Computed values

orthorhombic TlIn3S3 in Pnnm, #58
functional: HSE06
theoretical energy gap: 1.42 eV

VReS4 in Pbcm
functional: HSE06
theoretical energy gap: 1.23 eV

orthorhombic CHOF3 in Cmc2_1, #36
functional: HSE06
theoretical energy gap: 10.10 eV

rhombohedral Na4CoGa3O8 in R-3m, #166
functional: HSE06
theoretical energy gap: 4.32 eV

rhombohedral SiAsSe3 in R-3, #148
functional: HSE06+D3
theoretical energy gap: 1.41 eV

SrFe2O4 in Pnma
functional: HSE06
theoretical energy gap: 2.91 eV

monoclinic Na4WO5 in P2_1/c, #14
functional: HSE06
theoretical energy gap: 5.13 eV

rhombohedral Cs5Tl3Ni8Cr12O48 in R3, #146
functional: r2SCAN+U
theoretical energy gap: 2.80 eV